Calculated properties

Within DFT (r2SCAN), a B interstitial (B_i) in cubic gold dialuminide (AuAl2) (Fm-3m, No. 225) (a further low-energy site, B surrounded by 1 Au and 4 Al, offset 1.40 Å from the closest undisplaced Au position) is found to have a net Bader charge of boron of -1.91 e and a V_Bader(B) of 19.0 Å3.
Within DFT (r2SCAN), B_i migration in orthorhombic molybdenum hemicarbide (Mo2C) (Pbcn, No. 60) (B at the maximum of the energy profile for [001] diffusion, neighboring 6 Mo) is found to have a net Bader charge of boron of -0.47 e and a V_Bader(B) of 8.6 Å3.